compound; case; functional; remark; result
perovskite BaZrO3 with 1 Mg for Zr and 1 W for Zr in 8 formula units; lowest arrangement found, stress-free, space group C2/m; r²SCAN+rVV10; "not checked against measurements; its symmetry isn't settled"; "effective co-ordination number of zirconium 5.9; maximum Zr displacement from the ideal position 0.00 angstrom; average distance from W to its bonded neighbors 1.934 angstrom; length of the shortest bond to any tungsten atom 1.896 angstrom; effective co-ordination number of tungsten 6; maximum W displacement from the ideal position 0.00 angstrom"
t-ZrO2 (space group P42/nmc) with 3.12% of the anion sites occupied by Se; stress-free, Zr32O62Se2 cell; r²SCAN+rVV10; the tetragonal cell is distorted, and is tetragonal only on average; "ECN(Zr) 6.2; mean bond length at Zr sites 2.143 angstrom; ECN(O) 3.2; mean bond length at O sites 2.143 angstrom; ECN(Se) 3.9; mean bond length at Se sites 2.633 angstrom"
8-formula-unit perovskite SrZrO3 cell containing 2 Er in place of Zr and 1 vacant O site; lowest arrangement found, stress-free, space group Pm; r²SCAN+rVV10; not checked against measurements; "effective co-ordination number of zirconium 6; maximum Zr displacement from the ideal position 0.04 angstrom; average distance from Er to its bonded neighbors 2.143 angstrom; length of the shortest bond to any erbium atom 2.034 angstrom; effective co-ordination number of erbium 4.9; maximum Er displacement from the ideal position 0.13 angstrom"
Mg/Zr co-doped rocksalt Al0.75Sc0.25N with 2.08% Mg and 2.08% Zr on the cation sites; stress-free, one quasi-random Al34Sc12ZrMgN48 cell; r²SCAN+rVV10; -; "ECN(Zr) 5.9; mean bond length at Zr sites 2.142 angstrom; ECN(N) 5.8; mean bond length at N sites 2.085 angstrom"